Ti3Pt3SnSi2 (space group Imm2) by PBEsol (remark: without LO-TO splitting) => highest Γ-point phonon frequency 347 cm^-1